First-principles data

crystal, space group, method, electron effective mass m* [m_0]
AgTlSe, Pnma, DFT (r2SCAN), 0.27
cubic double perovskite barium yttrium tantalate, -, DFT (r2SCAN), 0.66
rhombohedral lanthanum gallium oxide, -, DFT (r2SCAN), 0.49
InSnPS, P3m1, r2SCAN+rVV10, 0.19
Ca3SbI3, Pm-3m, r2SCAN+rVV10, 0.45
Ba2LaAg5S6, C2/m, DFT (r2SCAN), 0.72
Pb4OSe3, P2_1/m, r2SCAN+rVV10, 0.30
InNaTe2, I4/mcm, r2SCAN+rVV10, 0.26
SrTa2O6 (strontium metatantalate), P4/mmm, DFT (r2SCAN), 0.45
NbOI2 (niobium oxydiiodide), C2, r2SCAN+rVV10, 0.87
ZnInO4B, C2/m, DFT (r2SCAN), 0.35
wurtzite-derived WZn3N4, -, DFT (r2SCAN), 1.20
Cs2AuScI6, Fm-3m, r2SCAN+rVV10, 0.40
MnS (manganous sulfide), P6_3/mmc, r2SCAN+rVV10, 0.65
ZnSiAs2 (zinc silicon diarsenide), P-42c, DFT (r2SCAN), 0.19
PbSiO4, I4_1/amd, DFT (r2SCAN), 0.20